First-principles data

With G₀W₀@r2SCAN (with r2SCAN's spin-orbit coupling added), we obtain for O14 Sn1 Ti3 Y4 [R-3m] a minimum vertical band gap from one-shot GW with spin-orbit coupling of 5.10 eV and a calculated direct QP gap minus fundamental QP gap (G_0W_0, SOC included) of 0.00 eV.
Calculations on Sn3 Sr1 [R-3m] with r2SCAN+rVV10 yield a magnetization M of 0.00 μ_B/atom.
Calculations on Ta1 Te6 Zr2 [C2/m] with vdW-DF-cx yield a magnetization M of 0.00 μ_B/atom.
Calculations on Ir7 La1 [Fm-3m] with r²SCAN yield a magnetization M of 0.00 μ_B/atom.
Calculations on Ag2 Br6 Te1 [R-3] with r2SCAN+D4 yield a shear modulus of elasticity of 7 GPa and an E of 19 GPa.
With r²SCAN, we obtain for TmNiC2 [Amm2] a bulk modulus K of 178 GPa.
With r²SCAN, we obtain for the (011) face of Hf3 In1 N1 [Cmcm] a vacuum work function of 3.77 eV.
Calculations on Er1 Pr2 Si2 [P4/mbm] with r²SCAN (remark: 4f moments left out; the magnetic order is undecided) yield a magnetization M of 0.06 μ_B/atom.